DFT results

Within r2SCAN meta-GGA, a neutral Nb vacancy (12-fold site) in Nb4Ru5Ir (space group P-1) (30-atom cell) is found to have a D(E) averaged from about 0.4 eV below to about 0.4 eV above E$_F$ of 0.674 states/eV per atom.

Within r2SCAN+D3(BJ), H8N2IBr (space group P4mm) is found to have a bulk modulus K of 14 GPa.

The $\mathrm{O_{i}}^{0}$ defect in Sr$_2$GdRuO$_6$ (space group P2$_1$/c) (40-atom cell) was studied in r2SCAN meta-GGA (remark: not the ground state), where its M$_{tot}$ per cell equals 40 Bohr magnetons and its highest spin moment of any atom equals 6.903 Bohr magnetons.

Within GGA-PBEsol, the (10-10) surface of TiNbSi (space group P-62m) (11.7 Å film) is found to have a D(E) averaged from about 0.2 eV below to about 0.2 eV above E$_F$ of 0.842 states/eV per atom.

The $\mathrm{Ga_{Be}}$ defect in ordered BeCl$_{1.5}$I$_{0.5}$ (space group Cm) (1 in 12) was studied in PBEsol+D3(BJ), where its M$_{tot}$ per cell equals 1 Bohr magnetons and its highest spin moment of any atom equals 0.288 Bohr magnetons.

Within MACE-MPA-0 (machine-learned potential), an isolated sheet of LaAuSTe (space group R$\bar{3}$m) (1 layer) (remark: doubtful: it includes the strain energy of another functional's geometry) is found to have a ΔE$_f$ of -1.3 eV/atom.

A neutral Y vacancy in YFeGe2 (space group R-3m) (32-atom cell) was studied in r2SCAN+rVV10 (remark: not the ground state), where its D(E) averaged from about 0.4 eV below to about 0.4 eV above E$_F$ equals 0.509 states/eV per atom, its spin polarization around the Fermi energy equals -46.70 % and its highest spin moment of any atom equals 2.737 Bohr magnetons.

A neutral H interstitial in trigonal BaSi2 (space group P-3m1) (27-atom cell, Ba-rich) was studied in OFR2 (remark: doubtful: it includes the strain energy of another functional's geometry), where its formation enthalpy equals -0.1 eV.